Calculated properties

[r²SCAN] ordered Hf0.2Ti0.8N (space group R-3m): DOS near EF (about ±0.4 eV) = 0.386 states/eV per atom
[r²SCAN] Ba2Mg3Zr2Co2 (space group P2/m): DOS near EF (about ±0.4 eV) = 0.801 states/eV per atom
[r²SCAN] NbSiC2 (space group P6_3mc), neutral C(Si), simulation box of 32 atoms: DOS near EF (about ±0.4 eV) = 0.362 states/eV per atom
[r2SCAN+SOC] IrCuAl2 (space group Cmme), neutral Cu vacancy, 32-atom cell: DOS near EF (about ±0.4 eV) = 0.078 states/eV per atom
[GGA-PBE] CuAl3 (space group P4/mmm), neutral Al-on-Cu antisite, 32-atom cell (remark: doubtful): DOS near EF (about ±0.4 eV) = 0.346 states/eV per atom
[RPBE] MoSiC2 (space group P63mc) (remark: doubtful: the average over energy may be far from the value at the Fermi level itself, and can even change the other way): DOS near EF (about ±0.4 eV) = 0.509 states/eV per atom
[optB88-vdW] Zr4Al2CN (space group P-3m1), P(C), 1 in every 4 substituted: DOS near EF (about ±0.4 eV) = 0.393 states/eV per atom
[DFT-LDA] L12 YPt3: DOS near EF (about ±0.4 eV) = 0.606 states/eV per atom
[GGA-PBE] ordered Hf0.25Zr0.75N (space group I4/mmm), neutral Zr(Hf), simulation box of 32 atoms: DOS near EF (about ±0.4 eV) = 0.331 states/eV per atom
[GGA-PBEsol] Re3MoTe8 (space group Pm): DOS near EF (about ±0.4 eV) = 0.461 states/eV per atom
[PBE+D3(BJ)] La5Bi3 (space group P63/mcm), Sn substituting for Bi, 16.7% Sn: DOS near EF (about ±0.4 eV) = 0.963 states/eV per atom
[SCAN] Si4GeC3 (space group P-43m) (remark: doubtful): DOS near EF (about ±0.4 eV) = 0.092 states/eV per atom
[r²SCAN] LiLaSnP2 (space group Pmmm), neutral v(Sn), simulation box of 30 atoms: DOS near EF (about ±0.4 eV) = 0.291 states/eV per atom
[GGA-PBEsol] Pb2CGe (space group R3m), N(C), x_N = 25%: DOS near EF (about ±0.4 eV) = 0.324 states/eV per atom
[GGA-PBEsol] Sn4Ge3C (space group P-43m): DOS near EF (about ±0.4 eV) = 0.164 states/eV per atom, highest Γ-point phonon frequency of the simulation cell = 450.1 1/cm, mixing energy relative to SnGe and SnC in the F-43m structure = 145.7 meV per atom
[GGA-PBE] ZrPtSi2 (space group Pmn2_1), neutral Pt(Zr), simulation box of 32 atoms: DOS near EF (about ±0.4 eV) = 0.357 states/eV per atom
[SCAN] ordered Hf0.75Ti0.25C (space group Pmmm), Ta(Ti), 1 in every 4 substituted: DOS near EF (about ±0.4 eV) = 0.142 states/eV per atom
[GGA-PBE] TaN (space group P-62m), B substituting for N, 1 in 18: DOS near EF (about ±0.4 eV) = 0.114 states/eV per atom
[r²SCAN] GeSi4C (space group P3m1): DOS near EF (about ±0.4 eV) = 0.079 states/eV per atom
[GFN1-xTB (tight binding)] Ge5C (space group I-4m2): DOS near EF (about ±0.4 eV) = 0.091 states/eV per atom
[LDA (VWN)] PtRhCo4Ni2Al8 (space group I4/mmm): DOS near EF (about ±0.4 eV) = 0.530 states/eV per atom, electron spin polarization in an energy window around EF = 5.66 %, largest atomic spin magnetic moment = 0.378 Bohr magnetons
[r2SCAN+SOC] ordered TiSi0.75Ge0.25 (space group Fmmm), Ta(Ti) (site 2 of 2), 1 in every 16 substituted: DOS near EF (about ±0.4 eV) = 0.560 states/eV per atom
[r2SCAN+rVV10] ordered NbS0.5Te1.5, atomically thin sheet: DOS near EF (about ±0.4 eV) = 0.602 states/eV per atom
[GGA-PBEsol] Ru2Ni (space group P-3m1), Ag(Ni), x_Ag = 25%: DOS near EF (about ±0.4 eV) = 1.200 states/eV per atom